Task: estimate the PBE+U result for RbCuFeO<sub>2</sub> (C2/m).
Answer: formation energy per atom -1.14 eV atom⁻¹

Q: What does PBE give for Cd<sub>3</sub>S<sub>2</sub>Te (I4/mmm)?
A: The formation energy per atom is -0.37 eV atom⁻¹.